compound, symmetry, case, method, plasma energy in r2SCAN [eV]
Zr₂TlC (zirconium thallium carbide), R3̄m, spin-orbit: if heavy, "the bands' velocities (r2SCAN, with PBEsol's spin-orbit correction)", 4.03